First-principles data

amorphous InGaZnO4 (cooled at 3 K/ps), O atom (bonded to 1 Ga and 2 Zn; 2.87 Å from the defect) at an O vacancy holding one H (charge +1; as H on metal; the missing O was bonded to 1 Ga and 3 Zn; nearest metals Ga at 1.8 Å, Zn at 1.9 Å, Zn at 2.9 Å, Zn at 3.1 Å and Ga at 3.3 Å) / HSE06 on r2SCAN geometries (remark: such values missed their lab check; a learned potential made the glass; includes a lasting rearrangement of the glass) / quadrupole coupling C_Q of ¹⁷O: 5.48 MHz